Calculated properties

| formula | space group | case | method | result |
|---|---|---|---|---|
| Pb2AlBiO6 | Fm-3m | - | SCAN0 | theoretical energy gap 2.56 eV |
| WSSe | P3m1, trigonal | P3m1 chemical order, 13% hetero-pairs | rev-vdW-DF2 | formation energy from the elements -0.75 eV atom⁻¹ |